DFT results

| compound | case | theory | remark | result |
|---|---|---|---|---|
| V_Ga close to the interface of amorphous Al2O3 deposited on amorphous InGa3Zn2O8 | in the amorphous InGa3Zn2O8, 2.2 Å away from interface 1 | HSE | one site in one model; a metastable level; the defect moves or rebonds away from this site; this method missed its lab check | trap energy E_T − E_V for the -2/-3 transition, with respect to the a-InGa3Zn2O8 valence band 1.48 eV |
| V_O–H complex near the a-HfO2/a-InGa3Zn2O8 interface | in the amorphous InGa3Zn2O8, 1.4 Å away from interface 1 | HISS | one site in one model; one charge is only metastable; the glass itself may hold the carrier; the passivant doesn't stay bonded at the defect; includes a wider rearrangement of the stack; its depth differs with its charge; the same calculation in HSE06 missed its lab check | trap energy E_T − E_V for the +3/+2 transition, with respect to the a-InGa3Zn2O8 valence band 4.72 eV |